Simulation summary

Compound, Functional, Si–Si distance at the transition state (breaking bond) [Å], "ν‡ (magnitude of the imaginary frequency, fixed slab) [cm-1]", "Q_ads^TS (Bader, net) [e]", Zero-point vibrational energy correction to the forward reaction barrier [eV]
surface reaction SiH3SiH2SiH2* → SiH2SiH2* + SiH3* on tetragonal MoSi2(110) (Mo/Si termination), rev-vdW-DF2, 2.69, 133, -0.59, 0.00